{"formula": "a-In–Ga–Zn–O with cation ratio In:Ga:Zn = 1:3:6", "case": "O atom (bonded to 1 In, 1 Ga and 2 Zn; 3.59 Å from the defect) at an O vacancy holding two H (charge 0; as two H on metals; the missing O was bonded to 1 In, 1 Ga and 2 Zn; nearest metals Ga at 1.8 Å, Zn at 1.8 Å, Zn at 2.5 Å, In at 2.9 Å and Zn at 3.5 Å)", "xc": "LAK on r2SCAN geometries", "remark": "such values missed their lab check; a learned potential made the glass; includes a lasting rearrangement of the glass", "oxygen-17 quadrupolar coupling C_Q [MHz]": 2.97}
{"formula": "a-In–Ga–Zn–O with cation ratio In:Ga:Zn = 2:1:2", "case": "O atom (bonded to 2 In and 2 Zn at 2.03 to 2.25 Å), melt-quench model no. 4, without defects", "xc": "r2SCAN with semicore states", "remark": "such values missed their lab check; a learned potential made the glass; the sign means little, as η is near 1", "oxygen-17 quadrupolar coupling C_Q [MHz]": 3.28}
{"formula": "amorphous In-Ga-Zn oxide (In:Ga:Zn = 1:2:1)", "case": "O atom (bonded to 1 In and 2 Ga; 3.03 Å from the defect) at an O vacancy holding one H (charge +1; as H on metal; the missing O was bonded to 3 In and 1 Ga; nearest metals In at 1.9 Å, In at 2.5 Å, In at 2.6 Å, Ga at 2.7 Å and Zn at 3.0 Å)", "xc": "r2SCAN", "remark": "such values missed their lab check; a learned potential made the glass; includes a lasting rearrangement of the glass", "oxygen-17 quadrupolar coupling C_Q [MHz]": 5.55, "asymmetry parameter of the nuclear quadrupole interaction": 0.24}
{"formula": "a-In–Ga–Zn–O with cation ratio In:Ga:Zn = 4:1:1", "case": "O atom (bonded to 3 In and 1 Zn; to 2 In and 1 Zn without the defect; 3.82 Å from the defect) at an O vacancy holding one H (charge -1; as H on metal; the missing O was bonded to 3 In and 1 Zn; nearest metals Zn at 1.6 Å, In at 2.1 Å, In at 2.2 Å, In at 3.6 Å and In at 3.7 Å)", "xc": "r2SCAN", "remark": "such values missed their lab check; a learned potential made the glass; it may ionize in a larger cell; metals trap two of the electrons, and in HSE06 such forms are almost never as stable as charge +1; includes a lasting rearrangement of the glass", "oxygen-17 quadrupolar coupling C_Q [MHz]": -2.09, "asymmetry parameter of the nuclear quadrupole interaction": 0.41}